formula  system  theory  remark  result
(-111) facet of monoclinic HfO2 bearing 2.3 terminal and 6.9 bridging chlorine atoms per square nanometer  reaction Cl* + Hf(NMe2)4 → NMe2* + HfCl(NMe2)3 (Hf(NMe2)4 = tetrakis(dimethylamido)hafnium), surface cell area 1.31 nm²  r²SCAN+rVV10  not checked against measurements; includes the strain of a crowded layer  reaction energy (from the separated reactants to the adsorbed products) -0.72 eV; reaction energy (from the separated reactants to the separated products) -0.10 eV; desorption energy of the gaseous product 0.62 eV
amorphous SiO2 with 4.1 OH/nm²  reaction O-H* + RuCpEt(CO)2 → O-RuEt(CO)2* + CpH (RuCpEt(CO)2 = dicarbonyl(cyclopentadienyl)(ethyl)ruthenium) at a full inhibitor layer of bis(dimethylamino)dimethylsilane (bound by SiMe2(NMe2)2 + H* → SiC4H12N* + C2H7N; 2.1 per nm²), less one molecule per cell,, surface cell area 1.45 nm²  HSE06-D3(BJ)//r²SCAN+rVV10  not checked against measurements; one patch of a glass that a learned potential made; the reference layer relaxed to a lower form; the slab has a lower form  transition-state energy (relative to the separated reactants) 1.49 eV; activation barrier (from the adsorbed state) 2.33 eV; shift of the transition-state energy by the inhibitor (inhibited less uninhibited surface, each at its best site) 1.02 eV; reaction energy (from the separated reactants to the adsorbed products) 0.99 eV; reaction energy (from the separated reactants to the separated products) 0.70 eV